Crystal & Space group & Functional & Remark & Heat of formation [eV atom⁻¹] \\
\hline
TiPt3SSe7 & Pm & PBE & doubtful: it includes the strain energy of another functional's geometry & -0.53 \\